MgCN2 (R-3m) by PBEsol (remark: without LO-TO splitting) => highest-frequency Γ mode without LO–TO splitting 2145 cm^-1
Ag3Ga (Pm-3m) by r2SCAN (remark: without LO-TO splitting) => highest-frequency Γ mode without LO–TO splitting 160 cm^-1
CsKNaSb (P-3m1), -4.5% uniaxial strain parallel to [11-20] by PBEsol (remark: without LO-TO splitting) => highest-frequency Γ mode without LO–TO splitting 168 cm^-1
ordered AlTeCl0.5Br0.5 (Cm) by r²SCAN+D3(BJ) (remark: without LO-TO splitting) => highest-frequency Γ mode without LO–TO splitting 525 cm^-1
Ba2HfSe4 (I4/mmm), (001)-plane biaxial strain: +1% by HSE06 (remark: without LO-TO splitting) => highest-frequency Γ mode without LO–TO splitting 218 cm^-1
Si2Ge3C (Imm2), under 5 GPa pressure by LDA (remark: without LO-TO splitting) => highest-frequency Γ mode without LO–TO splitting 686 cm^-1
Ba2Cd2P2O (I4/mmm) by HSE06 (remark: without LO-TO splitting) => highest-frequency Γ mode without LO–TO splitting 357 cm^-1
ZrRuTe (F-43m) by N12 (remark: without LO-TO splitting) => highest-frequency Γ mode without LO–TO splitting 224 cm^-1
Y2AsN (P4/mmm) by optB88-vdW (remark: without LO-TO splitting) => highest-frequency Γ mode without LO–TO splitting 285 cm^-1
Zr2Ge (I4/mcm) by HSE06 (remark: without LO-TO splitting) => highest-frequency Γ mode without LO–TO splitting 261 cm^-1
AgRh4Ti5 (P4/mmm) by r2SCAN (remark: without LO-TO splitting) => highest-frequency Γ mode without LO–TO splitting 298 cm^-1
Ga2AlPSb2 (P3m1), +2% biaxial strain in the (10-10) plane by r2SCAN (remark: without LO-TO splitting) => highest-frequency Γ mode without LO–TO splitting 337 cm^-1